Simulation summary

Calculations on SiF4 on the 2×1 reconstructed Si(100) surface terminated by one H per dimer atom (molecular adsorption, coverage 0.85 nm⁻²) with RPBE-D3//r²SCAN+rVV10 (remark: not checked against measurements) yield a binding energy to the surface (negative if bound) of -0.17 eV.